HSE06 hybrid DFT predicts that B₂BaC₈ in Amm2 has an enthalpy of formation of -0.17 eV per atom.
r2SCAN meta-GGA gives Co₃MnSb₃Ti₂ in Imm2 an enthalpy of formation of -0.46 eV per atom.
r2SCAN meta-GGA gives AlHf₄N₅ in P3m1 an enthalpy of formation of -1.70 eV per atom.
r2SCAN meta-GGA gives Sc3TiNb4N in P4/mmm an enthalpy of formation of -0.38 eV per atom.
r2SCAN meta-GGA gives Ba₇O₂₄Ru₈ in Pm3̄m an enthalpy of formation of -1.90 eV per atom.
r2SCAN meta-GGA gives As₂Mn₃ in Ibam an enthalpy of formation of -0.43 eV per atom.
r2SCAN meta-GGA predicts that GaLa₃N₄ in Pmc2₁ has an enthalpy of formation of -1.25 eV per atom.
r2SCAN meta-GGA gives Ge₆NiTm₂ in Cmce an enthalpy of formation of -0.56 eV per atom.
r2SCAN meta-GGA gives Heusler AuCuZn₂ an enthalpy of formation of -0.15 eV per atom.
HSE06+D3 gives AgAlAuInTe₄ in I4̄ an enthalpy of formation of -0.30 eV per atom.
r2SCAN+rVV10 gives As₄Cd₅Mg in Ibca an enthalpy of formation of -0.26 eV per atom.
r2SCAN meta-GGA gives AlK₆O₃ in P1̄ an enthalpy of formation of -1.49 eV per atom.